formula; case; theory; remark; result
stack of amorphous Al2O3 on β-Ga2O3(-201); heterointerface 1; DFT-HSE06; "one small model of the interface; this method missed its lab check"; "valence band offset (VBM of β-Ga2O3 less that of amorphous Al2O3) -0.68 eV; conduction band offset (CBM of amorphous Al2O3 less that of β-Ga2O3) 1.93 eV"
amorphous HfO2 with 6.7 OH per nm²; "reaction O-[C5H13O2Si]* + Hf(NEtMe)4 → O-Hf(NEtMe)3* + [C5H13O2Si]NEtMe* (Hf(NEtMe)4 = tetrakis(ethylmethylamido)hafnium) at a full inhibitor layer of trimethoxy(propyl)silane (bound by Si(nPr)(OMe)3 + H* → SiC5H13O2* + CH4O; 2.5 per nm²), less one molecule per cell,, 1.19 nm² cell"; rev-vdW-DF2//r2SCAN+rVV10; "not checked against measurements; an unconfirmed saddle; crowded by its periodic images; one patch of a glass that a learned potential made"; ETS − EIS, with the adsorbed state as initial state (IS) 1.93 eV